Simulation summary

crystal  space group  system  method  remark  result  measured
orthorhombic WTaSi  Ima2, #46  -  PBEsol  -  λ 0.761; electron mean free path (EMFP) at room temperature 2.690 nm  -
fluorite-type PtSn2  Fm-3m  -  r2SCAN  -  λ 0.338; electron mean free path (EMFP) at room temperature 14.17 nm  -
tetragonal HfRhCoAl  P4mm, #99  in the TiRhCoAl lattice  r2SCAN  doubtful  λ 0.411  -
Ag  Fm-3m  -  r2SCAN  -  λ 0.140; electron mean free path (EMFP) at room temperature 49.38 nm  electron–phonon coupling constant 0.13 (recommended thermodynamic lambda)
hcp Mg  P63/mmc  +4.5% biaxial strain in the (10-10) plane  PBEsol  -  λ 0.285; electron mean free path (EMFP) at room temperature 23.42 nm  unstrained Mg (P63/mmc): electron–phonon coupling constant 0.35
L12 Pt3Sn  Pm-3m, #221  at p = 2 GPa  PBEsol  -  λ 0.237; electron mean free path (EMFP) at room temperature 6.794 nm  -
NaTl-type LiZn  -  -  r2SCAN  -  λ 0.428; electron mean free path (EMFP) at room temperature 12.22 nm  -
L12 YPt3  Pm-3m  -  PBEsol  -  λ 0.280; electron mean free path (EMFP) at room temperature 10.73 nm  -
K  Im-3m  -2.4% biaxial strain in the (110) plane, other dimensions held  r2SCAN  -  λ 0.086; electron mean free path (EMFP) at room temperature 81.50 nm  unstrained K (Im-3m): electron–phonon coupling constant 0.13 (empirical, from tunnelling, Tc and specific heat)
cubic MgSc  Pm-3m, #221  in the MgLa lattice  PBEsol  doubtful  λ 0.593  -
fcc Ir  Fm-3m  at 2.5 GPa  PBEsol  -  λ 0.389; electron mean free path (EMFP) at room temperature 9.397 nm  Ir (fcc, Fm-3m) at ambient pressure: electron–phonon coupling constant 0.35
B2 ZrRu  -  at p = 8 GPa  r2SCAN  -  λ 0.162; electron mean free path (EMFP) at room temperature 35.65 nm  -
CsCl-type LiAg  Pm-3m, #221  -  r2SCAN  -  λ 0.410; electron mean free path (EMFP) at room temperature 14.20 nm  -
B2 rhodium aluminide  Pm-3m, #221  -  PBEsol  -  λ 0.117; electron mean free path (EMFP) at room temperature 55.99 nm  -
B20 PtAl  -  -  PBEsol  -  λ 0.165; electron mean free path (EMFP) at room temperature 17.66 nm  -
cubic scandium trialuminide  Pm-3m, #221  in the ScPt3 lattice  r2SCAN  -  λ 0.168; electron mean free path (EMFP) at room temperature 29.14 nm  -